DFT results

1. low-density non-crystalline InGaZnO4 (mass density 4.75 g/cm³), O atom (neighbours Zn at 1.87 Å (which has 3 O), In at 2.09 Å (5 O), In at 2.10 Å (5 O)), sample 4, generated by quenching, no defect introduced, smeared by 1 eV, energy axis anchored to the peak position measured for ZnO: r²SCAN with a full core hole (remark: not checked against measurements; a learned potential made the glass) O K-edge absorption cross section at the 1st of 4 peaks 0.90 Mb, oxygen K-edge photoabsorption cross section at peak 2 of 4 0.74 Mb, oxygen K-edge X-ray absorption cross section at peak 3 of 4 0.63 Mb, O K-edge NEXAFS peak height (absolute cross section, 4th of 4 peaks) 0.60 Mb
2. γ-TiAl(110) (Al termination) with a NH2 adlayer, in-plane cell area 1.37 nm²: optB88-vdW//rev-vdW-DF2 (remark: not checked against measurements; the surface itself rearranges; at best metastable in rev-vdW-DF2; lies above a mixture of thinner and denser layers in rev-vdW-DF2; may be far too high, as forms that rebuild the surface were set aside) average formation energy per adsorbate with respect to NH3 and H2 gases, 14.6 adsorbates/nm² -0.49 eV